Within LDA, MgYAu$_2$Cd$_2$ (space group P$\bar{3}$m1) (+1.5% biaxial strain parallel to (0001)) is found to have a lowest zone-center optical phonon frequency (negative if imaginary) of 51.89 1/cm.
Ba2BiTaO6 (space group R-3) (at 10 GPa) was studied in r2SCAN, where its lowest zone-center optical phonon frequency (negative if imaginary) equals 35.88 1/cm, its ε$_∞$ (isotropic average) equals 5.170, its long-wavelength refractive index n$_∞$ averaged over polarisation directions equals 2.274 and its double refraction (n$_e$ − n$_o$) equals -0.026.
RhPtCuAl (space group Pmmm) was studied in PBEsol, where its lowest zone-center optical phonon frequency (negative if imaginary) equals 79.77 1/cm.
Sn$_5$S$_2$Se$_2$Te (space group R3m) ((10$\bar{1}$0)-plane biaxial strain: +2.4%, cell clamped out of plane) was studied in r2SCAN (remark: doubtful: the cells may differ in a second way, such as a distortion that only some of them made, so their differences needn't come from the stated change), where its lowest zone-center optical phonon frequency (negative if imaginary) equals 24.56 1/cm.
Na$_2$AgAuSe$_2$ (space group P$\bar{6}$m2) (in the Na$_2$AgAuTe$_2$ lattice) was studied in HSE06, where its lowest zone-center optical phonon frequency (negative if imaginary) equals -83.55 1/cm.
delafossite copper indium oxide (space group R$\bar{3}$m) was studied in r2SCAN, where its lowest zone-center optical phonon frequency (negative if imaginary) equals 122.2 1/cm, its mean κ$_{lat}$ (T = 300 K) equals 31.17 W/mK, its lattice contribution to the thermal conductivity normal to the c axis at 300 K equals 26.45 W/mK, its c-axis component of the lattice thermal conductivity tensor at 300 K equals 40.60 W/mK and its average κ$_L$ at 300 K (isotopically pure) equals 31.91 W/mK.
Within r²SCAN+rVV10, ordered PtS$_{1.5}$Se$_{0.5}$ (space group Pm) is found to have a lowest zone-center optical phonon frequency (negative if imaginary) of 107.2 1/cm.
Within HSE06+D3(BJ), HRhSe2 (space group No. 31) (using the HRhS2 cell parameters) is found to have a lowest zone-center optical phonon frequency (negative if imaginary) of 77.22 1/cm.
MgTi$_5$ (space group P$\bar{6}$m2) (at 5 GPa) was studied in EAM (force field), where its lowest zone-center optical phonon frequency (negative if imaginary) equals 58.85 1/cm.
LaCoNiP$_2$ (space group I$\bar{4}$m2) (-1% biaxial strain parallel to (001)) was studied in PBEsol, where its lowest zone-center optical phonon frequency (negative if imaginary) equals 119.9 1/cm.
Within PET-OMAD-S (machine-learned potential), ordered SnSe$_{1.5}$S$_{0.5}$ (space group Fmm2) is found to have a lowest zone-center optical phonon frequency (negative if imaginary) of -89.24 1/cm.
Within PBEsol, Sr$_2$AlO$_3$H (space group I4mm) (at 6 GPa) is found to have a lowest zone-center optical phonon frequency (negative if imaginary) of 140.6 1/cm, an ε$_∞$ (isotropic average) of 3.932, a long-wavelength refractive index n$_∞$ averaged over polarisation directions of 1.983 and a double refraction (n$_e$ − n$_o$) of 0.034.
Within r2SCAN, Al$_4$PAs$_2$Sb (space group I$\bar{4}$2m) (under uniaxial strain of +2% in the [100] direction) is found to have a lowest zone-center optical phonon frequency (negative if imaginary) of 98.04 1/cm, a mean κ$_{lat}$ (T = 300 K) of 40.20 W/mK, a lattice contribution to the thermal conductivity normal to the c axis at 300 K of 41.25 W/mK, a c-axis component of the lattice thermal conductivity tensor at 300 K of 38.11 W/mK and an average κ$_L$ at 300 K (isotopically pure) of 40.79 W/mK.
Si$_3$GeSn$_2$ (space group P3m1) was studied in PBEsol, where its lowest zone-center optical phonon frequency (negative if imaginary) equals 48.73 1/cm.
Zr$_2$Ir$_3$Cd$_2$ (space group R$\bar{3}$m) (ε = +2.4% along [1$\bar{1}$00], all other strain components zero) was studied in PBEsol, where its lowest zone-center optical phonon frequency (negative if imaginary) equals 64.82 1/cm.
Within r2SCAN, InAl$_4$P$_3$As$_2$ (space group R3m) (at 3 GPa) is found to have a lowest zone-center optical phonon frequency (negative if imaginary) of 48.41 1/cm, an ε$_∞$ (isotropic average) of 7.988, a long-wavelength refractive index n$_∞$ averaged over polarisation directions of 2.826 and a double refraction (n$_e$ − n$_o$) of 0.023.
Within SevenNet-0+D3(BJ) (machine-learned potential), In2Ga2S3Se (space group Cm) (+1% biaxial strain in the (100) plane) is found to have a lowest zone-center optical phonon frequency (negative if imaginary) of 32.27 1/cm.
rhombohedral bismuth ferrite (space group R3c) (-1% biaxial strain parallel to (10$\bar{1}$0)) was studied in r2SCAN, where its lowest zone-center optical phonon frequency (negative if imaginary) equals 79.90 1/cm.
Within r2SCAN, ZrTi3Mo6Cr2 (space group R3m) is found to have a lowest zone-center optical phonon frequency (negative if imaginary) of 111.1 1/cm.
VCr$_2$ (space group I4/mmm) was studied in LDA, where its lowest zone-center optical phonon frequency (negative if imaginary) equals 251.4 1/cm.
Pt$_8$NiPd (space group P4/m) (+0.8% biaxial strain parallel to (001)) was studied in r2SCAN (remark: doubtful: the run may have ended in a false, metastable or unconverged electronic or spin state), where its lowest zone-center optical phonon frequency (negative if imaginary) equals -209.7 1/cm.
NiPtAl$_2$ (space group I$\bar{4}$m2) was studied in PBEsol, where its lowest zone-center optical phonon frequency (negative if imaginary) equals 142.9 1/cm.
Within PBEsol, MgPb$_2$Sn$_2$Se$_5$ (space group R3m) is found to have a lowest zone-center optical phonon frequency (negative if imaginary) of 37.14 1/cm.
Ag$_2$HgSnS$_3$Se (space group Cm) (under uniaxial strain of +1% in the [010] direction) was studied in r2SCAN, where its lowest zone-center optical phonon frequency (negative if imaginary) equals 19.26 1/cm.